Computed values

r2SCAN predicts that GaZnRh₂Sr₂ in Ibam, #72 has a number of electrons in occupied 4p states per Ga atom of 2.1 and an E_F-referenced center of mass of the occupied Ga 4p partial DOS of -3.24 eV.

r2SCAN predicts that La5Ag4In in P4/mmm has a R at λ = 450 nm of 49 %, a R at λ = 550 nm of 54 %, a R at λ = 633 nm of 55 % and a R at λ = 650 nm of 55 %.

r2SCAN gives Zn₂PtHf in F-43m, #216 a distance between the nearest hafnium and platinum atoms of 2.74 Å, a distance between the nearest hafnium and zinc atoms of 2.74 Å and a distance between the nearest platinum and zinc atoms of 2.74 Å.

r2SCAN predicts that IrYLa₂Sr in P4/mmm, #123 has a calculated band gap of 0.00 eV.

r2SCAN gives RuLaSr₂O₆ in P2₁/c, #14 a distance between the nearest ruthenium and oxygen atoms of 1.96 Å, a distance between the nearest lanthanum and oxygen atoms of 2.36 Å and a distance between the nearest strontium and oxygen atoms of 2.53 Å.

r2SCAN gives Sn₃GaAg₄Sr₂ in P-4m2, #115 an incompressibility of 58 GPa.

r2SCAN predicts that Sn₂Al₂Ba in P4/nmm, #129 has a ħω_p (intraband, unscreened) of 5.35 eV, a smallest principal value of unscreened ħω_p of 1.60 eV, a lowest plasmon energy of 11.86 eV, a total solar absorptance of an opaque surface of 39 %, a visible light transmission (VLT) through a 10 nm film of 17 % and an energy width ΔE of the hyperbolic window of 0.69 eV.

r2SCAN predicts that ZnCuNi in I4mm, #107 has a V_zz(Ni) of 1.66 ×10²¹ V/m², a (V_xx − V_yy)/V_zz at the Ni site of 0.00, a magnitude of the Ni quadrupole coupling constant of 6.51 MHz, a highest pure quadrupole resonance frequency of nickel of 3.26 MHz, a V_zz(Cu) of 1.21 ×10²¹ V/m² and a (V_xx − V_yy)/V_zz at the Cu site of 0.00.

r2SCAN gives AgPt₂Mg₈ in Imm2, #44 a mean Bader basin volume V_Bader of Mg of 7.4 Å³, a mean Bader basin volume V_Bader of Pt of 51.8 Å³ and a mean Bader basin volume V_Bader of Ag of 46.5 Å³.

r2SCAN+rVV10 gives LiTlThCl6 in P-31c an electron DOS mass m_de of 26 m_e, a N_c at 300 K of 3.3e+21 cm⁻³, a spacing of the two lowest CBs of 0.00 eV, a hole effective mass of 0.96 m_e, a m_h* (DOS) of 0.93 m_e and an effective density of states in the valence band at 300 K of 2.2e+19 cm⁻³.

r2SCAN+rVV10 shifted to the HSE06 gap gives C₁₅H₁₃Cl₂N₃O₅ in Cc, #9 a n(589 nm) at 38° from the a axis of 1.74, an index of refraction at 589 nm for light polarized 39° from the c-axis of 1.76 and an index of refraction along b at a wavelength of 589 nm of 1.83.

HSE06 predicts that C₂₆H₂₂Cl₂IrN₆ in P-1, #2 has a size of the largest magnetic moment inside any nitrogen atomic sphere of 0.10 μB.

r2SCAN+rVV10 predicts that Sr₈P₅Se in I-4, #82 has a real permittivity ε′ at 633 nm of 6.9 and an imaginary dielectric function ε_2(633 nm) of 0.13.

r2SCAN gives Nb₂GeB in P6₃/mmc, #194 a distance between the nearest niobium and boron atoms of 2.27 Å and a distance between the nearest niobium and germanium atoms of 2.71 Å.

r2SCAN gives CrHoO₄F in C2/m, #12 a m_e* of 2.20 m_e.

r2SCAN+U gives PuPb₂RbO₆ in R3, #146 a hull distance of 170 meV per atom and a mass density of 7.59 g/cc.